formula & space group & system & functional & remark & ΔEf [eV per atom] \\
\hline
SrLaCuBO5 & P4bm & - & DFT-PBE & doubtful: it includes the strain energy of another functional's geometry & -2.60 \\
ScAlO3 & C2/m & - & DFT-PBE & doubtful: it includes the strain energy of another functional's geometry & -3.23 \\
ordered Hf0.5Zr0.5SnSe4 & C2, No. 5 & - & r2SCAN+rVV10 & doubtful: it includes the strain energy of another functional's geometry & -0.75 \\
strontium palladium arsenide (SrPd2As2) & I4/mmm, No. 139 & - & DFT (LDA) & doubtful: it includes the strain energy of another functional's geometry & -0.80 \\
TaNb3S8 & Cmmm & - & DFT-PBEsol & - & -0.97 \\
CdSiS3 & P3m1, No. 156 & 2D sheet, thickness 1 layer & r2SCAN+D3(BJ) & doubtful: it includes the strain energy of another functional's geometry & -0.36 \\
MnP2GeSe6 & C2, No. 5 & 2D sheet, thickness 1 layer & DFT-PBE & doubtful: it includes the strain energy of another functional's geometry & -0.21 \\
W2MoGeSi5 & Cm & - & DFT (r2SCAN) & - & -0.28 \\
ordered TiGe0.5Si1.5 & C2, No. 5 & - & DFT (LDA) & doubtful: it includes the strain energy of another functional's geometry & -0.61 \\
AuCuSn2 & Imm2 & - & PW91 & doubtful: it includes the strain energy of another functional's geometry & -0.02 \\
ordered Cs0.5Rb0.5MgCl3 & P-6m2, No. 187 & - & PBE+D3(BJ) & - & -2.09 \\
Li2Sb2SeS3 & Pm & - & PW91 & - & -0.69 \\